Simulation summary

According to DFT (r2SCAN), an O atom (bonded to 4 Zn; 2.88 Å from the defect) at interstitial H (charge -1; as a hydroxyl; nearest metals Zn at 2.7 Å, In at 2.7 Å, Zn at 2.8 Å, Zn at 3.1 Å and Zn at 3.1 Å) in amorphous ternary oxide containing indium and zinc in a mole ratio of 1 to 2 (remark: such values missed their lab check; a learned potential made the glass; it may ionize in a larger cell; metals trap two of the electrons, and in HSE06 such forms are almost never as stable as charge +1; includes a lasting rearrangement of the glass) has a C_Q (e²qQ/h) of ¹⁷O of -3.76 MHz and a quadrupolar asymmetry of 0.40. According to DD-PBE0 on HSE06 geometries, Sr_Ga in beta-Ga2O3 (space group C2/m, No. 12) (charge +1, spin 1, on the Ga site with 6 O at a mean 2.00 Å, about Cs symmetry, nucleus: O with 3 Ga at 1.87 to 2.08 Å, 2.36 Å from the atom with the most spin, mean of 2 alike) (remark: a lower, rearranged state exists; the sign means little, as η is near 1) has a CQ(¹⁷O) of 3.29 MHz. According to PBEsol on HSE06 geometries, the B_C–Be_Si pair in 4H-SiC (4H polytype, charge 0, spin 1/2, on the hexagonal site of Si and the quasi-cubic site of C, about Cs symmetry, nucleus: Si with 4 C at 1.86 to 1.90 Å, 3.68 Å from the atom with the most spin, mean of 2 alike) (remark: this charge is never the stable one; probably depends on the cell's size) has a net unpaired spin inside the atomic Voronoi polyhedron of 0.003 electrons. According to PBEsol on r2SCAN geometries, Y solute in tetragonal NbAl3 (space group I4/mmm, No. 139) (rich limits set by the pure elements or spontaneous vacancies, ignoring other compounds) (remark: the same calculation in r2SCAN missed its lab check) has an activation energy for Al-vacancy-mediated diffusion at equilibrium under Nb-rich conditions, referenced to the most stable site of 3.10 eV and a Q (V_Al mechanism, equilibrium, Al-rich, from the most stable site) of 5.90 eV. According to DFT (PBEsol), a CuInP2S6-type monolayer of CuAlP2Se6 (relaxed from a polar start, dipole pointing up) (remark: not checked against measurements; another form is lower than the polar one) has an in-plane lattice constant of 6.253 Å, a geometric thickness (between the outermost planes of atomic centers) of 3.37 Å, an out-of-plane 2D polarisation (positive upwards) of 4.08 pC/m and a change in electrostatic potential from the vacuum below to the vacuum above of 0.461 V. According to PBEsol ΔSCF on HSE06 geometries, a Si atom (bonded to 1 O at 1.64 Å, 2 Si at 2.33 to 2.35 Å and 1 Ge at 2.39 Å; bonded to the added O; 1.0 Å into the Si0.75Ge0.25 from the interface) at a Si dangling bond (backed by two Si and one Ge, a model of the Pb1 centre) with added OH (charge 0; 0.2 Å into the amorphous SiO2 from the interface) in a stack of SiO2 on Si0.75Ge0.25(001) strained to Si (remark: atoms' shifts narrowly missed their lab check; one small model of the interface; the alloy is an ordered stand-in; the frozen core made Si's shifts 12% too large in test molecules) has an EB(Si 2p, with defect) − EB(Si 2p, same atom without defect) of 0.63 eV, a Si 2p binding-energy shift excluding final-state screening, vs. the same atom with no defect of 0.54 eV and a final-state contribution to the Si 2p core-level shift relative to the same atom without the defect of 0.09 eV. According to r2SCAN+rVV10, a C atom (in C5HF6O2; bonded to O and 2 C; one of 2 alike) of reacted hexafluoroacetylacetone (enol) (split into C5HF6O2 (on In) and H (on O)) on hydroxylated bixbyite In2O3(111), with 3.4 bridging OH per nm² (coverage 0.56 per nm²) (remark: other products may be lower) has a C–O bond length of 1.26 Å, a lower end of the C–C bond-length range of 1.39 Å, a largest bond length d(C–C) of 1.54 Å and a vertical distance above the highest heavy atom of the adsorbate-free surface of 1.3 Å. At the HSE06-D3(BJ) on r2SCAN+rVV10 geometries level, a SnSSe (S-Sn-Se from the bottom) on HfSe2 bilayer with the HfSe2 layer on AbC and the SnSSe layer on BcA sites (sites lettered from the bottom, anions in capitals, strained to a common lattice) (remark: not checked against measurements; sensitive to the layer spacing, which this method didn't relax) shows an E − E(AbC AbC) of 28.06 meV per unit cell.